formula & system & functional & remark & log₁₀[k(25 °C)/s⁻¹] for reaction from the adsorbed complex & log₁₀[k(250 °C)/s⁻¹] for reaction from the adsorbed complex & log₁₀[k(600 °C)/s⁻¹] for reaction from the adsorbed complex \\
\hline
amorphous SiO2 terminated with free OH groups at 1.4 per nm² & etch step (*O)3Si(OH) + HF(g) + NH3(g) → (*O)2SiF(OH) + *OH + NH3(g) (HF breaking the Si-O back bond, with NH3 as the proton's relay), Si site with initial Si-O bond lengths of 1.62, 1.64, 1.64 and 1.66 Å, cleavage of the 1.66 Å bond, 1.45 nm² surface cell & transition-state theory on r2SCAN+rVV10 & this method missed its lab check on barriers; a higher saddle may lie on the way; one patch of a glass that a learned potential made; one site of one small amorphous model; the barrier may be largely the molecule's release from another site; the saddle may be that of another motion; the surface is metastable, as it has a lower form & -4.5 & 3.1 & 7.2 \\